Calculated properties

With AM05, we obtain for NiInBi (P6₃mc, #186) an electronic density of states near the Fermi level (within about 0.2 eV) of 0.563 states/eV per atom.
Calculations on GdIr₃Pt₂ (Cmmm, #65) with GGA-PBEsol yield a V/N of 17.3 A^3/atom.
Calculations on CaCo₂SiGa (I4mm, #107) with MACE-MPA-0 (machine-learned potential) yield a G_Hill of 45.15 GPa, a Young's modulus (Voigt–Reuss–Hill average) of 115.1 GPa, a second-order elastic constant C11 of 147.7 GPa, a second-order elastic constant C12 of 50.98 GPa, a second-order elastic constant C13 of 62.59 GPa and a second-order elastic constant C33 of 118.3 GPa.
Calculations on Ti₂PtN (R-3m, #166) with r²SCAN (remark: doubtful) yield a c-axis unscreened plasma energy of 2.286 eV.